DFT results

Compound; Symmetry; Functional; Remark; Result
Al3BN2P2; P3m1; DFT-LDA; doubtful: it includes the strain energy of another functional's geometry; energy of formation -0.91 eV/atom
AlBN2; P-4m2; GGA-PBEsol; without LO-TO splitting; top optical phonon 1063 cm-1